Q: What does LAK on r2SCAN geometries give for an O atom (bonded to 2 In and 1 Ga at 1.82 to 2.10 Å) in amorphous In-Ga-Zn oxide (In:Ga:Zn = 2:3:1) (defect-free, quenched sample 1) (remark: such values missed their lab check; a learned potential made the glass)?
A: The ¹⁷O QCC (C_Q) is 4.93 MHz.

Q: What does HSE06 on r2SCAN+rVV10 geometries give for a Pca2_1 ZrO2 (110) slab in vacuum (7 cation layers) (polar axis ∥ c, adsorbate-free) (remark: not checked against measurements; the k-mesh can miss a band edge)?
A: The ionisation energy on the higher-vacuum-level side is 6.23 eV, the ionisation potential referenced to the lower of the two faces' vacuum levels is 6.08 eV, the electron affinity χ on the side with the higher vacuum level is 1.58 eV, the electron affinity (EA) on the lower-vacuum-level side is 1.43 eV and the theoretical band gap Eg (counting any surface states) is 4.7 eV.

Task: estimate the rev-vdW-DF2 on r2SCAN+rVV10 geometries result for the reaction Si-C + H2O → Si-OH + H-C of one molecule with one Si-C bond in hydrogenated amorphous SiCN with 21 atomic percent hydrogen (simulated as Si46N32C26H28) (bond with the minimum transition-state energy among those sampled) (remark: barely checked against measurements; the glass is a bond-switching model; this glass's gap and easiest reactions may be those of defects; probably about 0.2 eV too low, to judge by coupled cluster on molecules).
Answer: activation barrier ΔE‡ referenced to the molecule's most stable precursor state at the bond 0.76 eV

Q: What does HISS give for H interstitial near the amorphous HfO2/amorphous InGaZnO4 interface (1.9 Å into the amorphous InGaZnO4 from interface 1, bonded to 1 O at charge +1, bonded to 1 O at charge -1, Fermi level at the VBM of amorphous InGaZnO4, against H2 molecules) (remark: one site in one model; the H stays a proton, with its electrons on the stack's own atoms; not checked against measurements)?
A: The defect formation energy E_f for q = -1 is 4.13 eV.

Task: estimate the r2SCAN+rVV10 result for substitutional O2 on the S site in a freestanding 2H-MoS2 monolayer (remark: a lower bound, as the guest's own compounds aren't counted; not checked against measurements).
Answer: E_f (q = 0, Mo-rich, μ_O from O2 gas) -3.28 eV and E_f (q = 0, S-rich, μ_O from O2 gas) -1.89 eV

Task: estimate the r2SCAN-D4//ωB97X-D3(BJ) result for the gas-phase electron-impact dissociative ionization C5F12 + e⁻ → F⁺ + CF3CF2CFCF2CF3 + 2e⁻ (parent molecule: perfluoropentane).
Answer: reaction threshold energy from thermochemistry at 0 K 22.19 eV

Task: estimate the PBEsol (partly with r2SCAN force constants) + T-matrix and Boltzmann transport result for W in an interstitial position in gallium arsenide (GaAs) (electrically neutral, 1x10^20 defects/cc) (remark: the same calculation in r2SCAN missed its lab check; from a small supercell, whose images affect the defect strongly; the force constants are rough).
Answer: phononic thermal conductivity kph at 200 K 20.0 W/m·K, phononic thermal conductivity kph at 400 K 12.1 W/m·K and phononic thermal conductivity kph at 600 K 8.83 W/m·K

Task: estimate the CCSD(T)//ωB97X-D3(BJ) result for TiF(NH3)(g) dissociating to TiF(g) and NH3(g) (remark: not checked against measurements; a ground state's spin is unsure).
Answer: dissociation energy at 0 K 0.94 eV

Task: estimate the PBEsol on r2SCAN geometries result for Cu_Ru substitutional defect in amorphous Ru80P20 (mean of the per-site values) (remark: not checked against measurements; a learned potential made the glass).
Answer: substitutional formation energy referenced to bulk Cu and bulk Ru 0.32 eV

Q: What does r2SCAN+rVV10 give for AlCl3 adsorbed on the clean C54 TiSi2(001) surface (molecular adsorption, coverage 0.64 nm⁻²) (remark: the thin slab distorts; the surface is metastable, as it has a lower form; at best metastable, as a reacted form is lower in r2SCAN+rVV10; a bond of the surface opens)?
A: The length of the shortest adsorbate-to-surface Al-Ti bond is 2.88 Å, the length of the shortest adsorbate-to-surface Al-Si bond is 2.56 Å, the length of the shortest adsorbate-to-surface Cl-Ti bond is 2.47 Å and the largest adsorption-induced change in Al-Cl bond length is 0.265 Å.

Q: What does HSE06 on r2SCAN geometries give for an O atom (bonded to 2 In and 2 Zn; 2.39 Å from the defect) at an O vacancy holding one H (charge +1; as H on metal; the missing O was bonded to 3 In and 1 Zn; nearest metals In at 2.0 Å, In at 2.3 Å, In at 2.5 Å, Zn at 2.6 Å and Zn at 2.6 Å) in amorphous indium-zinc oxide (1:1 In:Zn) (remark: such values missed their lab check; a learned potential made the glass)?
A: The ¹⁷O QCC (C_Q) is 1.17 MHz.

Q: What does DFT (r2SCAN) give for N on O's site in amorphous In-Ga-Zn oxide (In:Ga:Zn = 1:1:2) (at an O site originally bonded to Ga at 1.84 Å, Ga at 1.88 Å, Zn at 1.97 Å) (remark: a learned potential made the glass; not checked against measurements, and a related check on crystals missed; one site in one model)?
A: The incorporation energy of ½N2 into the O vacancy (initial charge 0, final charge -1, Fermi energy at the CBM, negative if exothermic) is -0.08 eV and the incorporation energy of ½N2 into the O vacancy (initial charge +2, final charge -1, Fermi energy at the CBM, negative if exothermic) is 0.84 eV.

Q: What does B2GP-PLYP-D3(BJ)//ωB97X-D3(BJ) give for the gas-phase dissociative ionization e⁻ + BiH3 → BiH2⁺ + H + 2 e⁻ (remark: not checked against measurements)?
A: The reaction threshold energy from thermochemistry at 0 K is 10.53 eV.

Task: estimate the HSE06 on r2SCAN geometries result for an O atom (bonded to 2 In and 1 Ga; to 3 In and 1 Ga without the defect; 3.34 Å from the defect) at an O vacancy (charge 0; the missing O was bonded to 4 In; nearest metals In at 1.9 Å, In at 2.2 Å, In at 2.6 Å, In at 2.7 Å and Zn at 3.2 Å) in amorphous In-Ga-Zn oxide (In:Ga:Zn = 2:1:1) (remark: such values missed their lab check; a learned potential made the glass).
Answer: ¹⁷O QCC (C_Q) 5.97 MHz

Task: estimate the ωB97M-V//ωB97X-D3(BJ) result for the gas-phase dissociation GeMe3Br⁺ → GeMe2Br + CH3⁺ (remark: not checked against measurements).
Answer: dissociation energy D_0 3.65 eV

Q: What does PBEsol on rescaled r2SCAN geometries give for a free-standing (111) slab, 0.62 nm thick, of cubic copper (Cu) (Fm-3m) (3 atomic layers thick, top surface covered by an ordered oxygen overlayer at 9 atoms nm⁻², T = 300 K, current ∥ [1-21]) (remark: not checked against measurements; functionals differ widely on its moments)?
A: The ballistic conductance per unit width G/W is 7.66 G₀/nm, the ballistic conductance normalised to cross-sectional area is 0.962 ×10¹⁵ S/m², the bulk-normalized ballistic conductance per area is 0.846, the σ/σ_bulk in the constant relaxation time approximation with τ = τ_bulk is 0.415 and the G_bal/G_bal,clean along the same crystal direction is 0.799.

Q: What does rev-vdW-DF2 give for chain-C6 adsorbed on Ni-terminated δ-Ni2Si(100) (axes b < a < c) (chain-C6: a chain of bare carbon atoms)?
A: The sum of net atomic Bader charges over the adsorbate is -1.47 e, the adsorbate-induced work function change, one adsorbate per 1.05 nm² is 0.30 eV and the highest-frequency harmonic mode of the adsorbate is 1913 1/cm.

Q: What does a collision-limit estimate on ωB97M-V//PBE0-D3(BJ) give for the gas-phase reaction AsCl2(NH2) → AsCl2 + NH2 (remark: not checked against measurements)?
A: The upper-bound log10 k(p→∞) at 200 °C, with k in s⁻¹ is -14.0, the upper-bound log10 k(p→∞) at 300 °C, with k in s⁻¹ is -8.5 and the upper-bound log10 k(p→∞) at 400 °C, with k in s⁻¹ is -4.6.

Q: What does RPBE give for diffusion of the interstitial C along the Σ3 (111)[1-10] symmetric tilt grain boundary in CsCl-type RhAl (remark: not checked against measurements)?
A: The energy change on moving the defect from bulk RhAl to the boundary (negative if energetically favourable) is -1.90 eV.

Task: estimate the LAK on r2SCAN geometries result for an H atom (of a hydroxyl; nearest O at 0.967 and 2.48 Å; its O has Zn at 1.94 Å (which has 4 O), Zn at 2.08 Å (4 O), Zn at 2.12 Å (4 O)) at interstitial H (charge +1; as a hydroxyl; nearest metals Zn at 2.4 Å, Zn at 2.6 Å, Zn at 2.6 Å, Zn at 2.6 Å and Zn at 2.7 Å) in amorphous gallium-zinc oxide (1:5 Ga:Zn) (remark: such values missed their lab check, which had only other elements; a learned potential made the glass).
Answer: C_Q(²H) 0.299 MHz and electric field gradient asymmetry parameter 0.04

Q: What does rev-vdW-DF2 give for an adsorbed Zr monomer on the p(2×2) buckled-dimer phase of clean Si(100) (remark: the same calculation in r2SCAN+rVV10 missed its lab check on metal adatoms)?
A: The Ead, free-atom reference (negative for exothermic adsorption) is -6.423 eV.

Task: estimate the ωB97M-V//ωB97X-D3(BJ) result for the reaction Al(C2H5)3(g) + SiH4(g) → Al(C2H5)2(SiH3)(g) + C2H6(g) (remark: not checked against measurements).
Answer: ΔrH(298 K) -6.9 kJ/mol, Gibbs free energy of reaction at 100 °C and 1 bar -15.1 kJ/mol, Gibbs free energy of reaction at 200 °C and 1 bar -17.3 kJ/mol, Gibbs free energy of reaction at 300 °C and 1 bar -19.4 kJ/mol and Gibbs free energy of reaction at 400 °C and 1 bar -21.5 kJ/mol

Task: estimate the rev-vdW-DF2 result for MoO2F2 on Mo(110) with 23.2 preadsorbed B atoms per nm² (lateral cell area: 1.12 nm²) (remark: this method missed its lab check on clean surfaces; it may split as it lands; it binds differently on the clean surface).
Answer: adsorption energy difference from the bare surface (positive if weaker) 3.68 eV

Q: What does optB88-vdW on rev-vdW-DF2 geometries give for an ordered monolayer of the phosphonic acid C8H19O3P (R-PO(OH)2 → RPO3H* + ½ H2, R = octyl) on Ag(111) (clean surface) (coverage 3.97 molecules nm⁻², 2 per surface cell) (remark: not checked against measurements; noisy by about 0.05 eV)?
A: The bare-substrate work function is 4.81 eV.

Q: What does DFT (PBEsol) give for tetragonal (P42/nmc) Hf0.5Zr0.5O2 (clamped to the polar phase's (011) plane at -1% biaxial strain, in its own lowest orientation, one quasi-random Hf16Zr16O64 cell) (remark: not checked against measurements)?
A: The smallest pseudocubic lattice constant is 5.044 Å, the intermediate axis length of the pseudocubic unit cell is 5.044 Å and the longest edge of the pseudocubic cell is 5.190 Å.

Task: estimate the CCSD(T)//ωB97X-D3(BJ) result for the reaction NbCl5(g) + SiHCl3(g) → Nb(SiCl3)Cl4(g) + HCl(g) (remark: not checked against measurements; its basis overbinds saddles with such heavy atoms, so the barrier is probably too low).
Answer: activation enthalpy at 298 K relative to the separated reactants on the singlet surface 132.4 kJ/mol

Task: estimate the LAK on r2SCAN geometries result for an O atom (bonded to 3 In and 1 Zn at 1.94 to 2.26 Å) in amorphous indium-zinc oxide (2:1 In:Zn) (pristine structure from quench run 1) (remark: such values missed their lab check; a learned potential made the glass).
Answer: ¹⁷O QCC (C_Q) 2.59 MHz

Q: What does PBEsol ΔSCF on HSE06 geometries give for a Si atom (bonded to 1 O at 1.61 Å and 3 N at 1.69 to 1.72 Å; at the interface) in a stack of SiO2 film on Si3N4 (remark: atoms' shifts narrowly missed their lab check; one small model of the interface; the frozen core made Si's shifts 12% too large in test molecules)?
A: The Si 2p BE shift (reference: mean peak position inside the amorphous Si3N4 film) is 0.10 eV, the Si 2p binding energy shift without final-state screening, measured from the average line inside the amorphous Si3N4 is -0.23 eV and the final-state part of the Si 2p CLS (vs. a-Si3N4 interior mean) is 0.33 eV.

Q: What does RPBE ΔSCF on r2SCAN+rVV10 geometries give for a C atom (in C4H10Ga; bonded to 2 H, C and Ga, and to W of the surface) of reacted GaEt3 (split into C4H10Ga (on W) and C2H5 (on W)) on adsorbate-free W (110) facet (adsorbate coverage of 0.88 per nm²) (remark: not checked against measurements; other products may be lower)?
A: The core-level C 1s binding-energy shift (relative to C bonded to 2 H, C and Ga in gaseous GaEt3, after adding the adsorbate-free surface's work function) is -1.08 eV.

Q: What does r2SCAN-D4/SMD//B3LYP-D4 give for the acid-hydrolytic rupture of the Si–N linkage of Si(NH2)2F-NH2 (a molecular model of silicon nitride) by H3O⁺ in aqueous media (3 additional explicit H₂O, etchant at 1 mol L⁻¹, associative reaction path) (remark: this method missed its lab check; in ωB97M-V/SMD it lies below a neighboring minimum, so is no barrier from that side)?
A: The ΔG of TS2 vs. separated reactants (H transfer, 25 °C) is -27.8 kJ/mol and the Gibbs free energy of TS3 (2 H transfers) relative to the separated reactants at 25 °C is -37.5 kJ/mol.

Task: estimate the optB88-vdW//rev-vdW-DF2 result for the reaction CHC* → CH* + C* on Si-terminated ZrSi2(021) (axes c < a < b) (remark: the same calculation in rev-vdW-DF2 missed its lab check).
Answer: activation barrier relative to the adsorbed reactant 1.14 eV

Q: What does DFT (r2SCAN) give for F hopping between interstitial positions in cubic scandium trialuminide (Al3Sc) (Pm-3m) (at the top of the highest barrier on the 3D diffusion pathway, 3 Al and 2 Sc neighboring F)?
A: The closest F-Al contact is 1.79 Å, the closest F-Sc contact is 2.24 Å, the distance from F to the nearest ideal Al lattice site is 1.42 Å and the F jump distance is 1.62 Å.